S4 Ta1 Tl3 (Pmn21, no. 31)
functional: r2SCAN meta-GGA
density: 5.84 g/cm³
energy relative to competing phases: 47 meV atom⁻¹
E_coh per atom: 4.02 eV/atom

Br4 Mg1 Rb2 (I4/mmm, no. 139)
functional: HSE06 hybrid DFT
computed direct band gap: 5.18 eV